Calculations on the aqueous equilibrium [Sn(SO4)(OH)2(H2O)3] + HSO4⁻ + H⁺ ⇌ [Sn(HSO4)(SO4)(OH)(H2O)3] + H2O (ligand, in any protonation state: sulfate) with PBE0-D3(BJ)/SMD//B3LYP-D4 with 12 explicit outer waters (remark: not checked against measurements, and ωB97M-V/SMD's mean absolute error on binding constants is 2.5 log units) yield a base-10 logarithm of the equilibrium constant at 25 °C of -3.5.

Calculations on V_O near the interface of orthorhombic Hf$_{0.5}$Zr$_{0.5}$O$_2$ with its (100) face on amorphous Al$_2$O$_3$ (5.1 Å into the amorphous Al2O3 from interface 1, at a site bonded to 3 Al) with TASK (remark: one site in one model; a nearby site is lower; a lower state of another sort isn't counted; a lower structure may be missing; the same calculation in HSE06 missed its lab check) yield an ε(+2/0) − E$_{VBM}$ (orthorhombic Hf$_{0.5}$Zr$_{0.5}$O$_2$) of 4.12 eV.

Calculations on N_O with added H near the a-Al$_2$O$_3$/a-InGaZnO$_4$ interface (2.7 Å into the amorphous Al2O3 from interface 1) with HSE06 (remark: one site in one model; includes a wider rearrangement of the stack; an unsure charge correction; the passivant doesn't stay bonded at the defect; its depth differs with its charge; not checked against measurements) yield a H binding energy at fixed charge state q = +5 (free-atom reference, positive = bound) of 3.90 eV, a binding energy of H relative to a free H atom (positive if bound), Fermi level at the VBM of amorphous InGaZnO$_4$ of 5.01 eV and a binding energy of H relative to a free H atom (positive if bound), Fermi level at midgap of amorphous InGaZnO$_4$ of 3.90 eV.

With HSE06 ΔSCF on r2SCAN+rVV10 geometries, we obtain for a Cl atom (bonded to 2 La of the surface) of reacted SiH2Cl2 (split into ClH2Si (on La and O) and Cl (on La)) on bare hexagonal La2O3(0001) (coverage 0.83 per nm²) (remark: not checked against measurements; other products may be lower; a little less sure, as it converged slowly) a Cl 2p3/2 core-electron binding energy shift (ΔCEBE) relative to Cl bound to Si in an isolated SiH$_2$Cl$_2$ molecule of -4.00 eV.

Calculations on a single Mo atom adsorbed on the Ti(0001) surface at a biaxial tensile strain of 3% with transition-state theory on r2SCAN+rVV10 with PBEsol's prefactor (remark: not checked against measurements; the search for paths was incomplete; functionals disagree on its spin; only a scale, as the barrier is under 3 kT) yield a hop frequency per pathway in the easiest direction at 250 °C of 1.8e+11 s⁻¹ and a hop frequency per pathway in the easiest direction at 400 °C of 3.1e+11 s⁻¹.

With rev-vdW-DF2 on r2SCAN+rVV10 geometries, we obtain for the reaction Si-O + H2 → Si-H + H-O of one molecule with one Si-O bond in amorphous SiO2 of low density (at one 1.62 Å bond picked as typical, with the attacked Si bonded to 4 O, and the leaving O to 2 Si at an angle of 129° to the bond) (remark: not checked against measurements; the glass is a bond-switching model) an encounter complex energy relative to the infinitely separated molecule and glass of -0.09 eV.

Calculations on the gas-phase ligand exchange Rh(EtCp)(cod) + AlCl3 → Rh(cod)Cl + Al(EtCp)Cl2 (cod: 1,5-cyclooctadiene) with ωB97M-V//ωB97X-D3(BJ) yield a ratio of the Eckart tunneling-corrected to the uncorrected rate constant for the highest TS at 100 °C of 1, a ratio of the Eckart tunneling-corrected to the uncorrected rate constant for the highest TS at 200 °C of 1, a ratio of the Eckart tunneling-corrected to the uncorrected rate constant for the highest TS at 300 °C of 1 and a ratio of the Eckart tunneling-corrected to the uncorrected rate constant for the highest TS at 400 °C of 1.

Calculations on the aqueous species SbOF$_3$(OH)$_2$²⁻ (octahedral, singlet) with ωB97M-V/SMD//B3LYP-D4 with no outer waters yield a Sb–F Wiberg bond index of 0.42, a Wiberg bond index between antimony and the oxo oxygen of 0.95 and a Sb–hydroxido Wiberg BO of 0.56.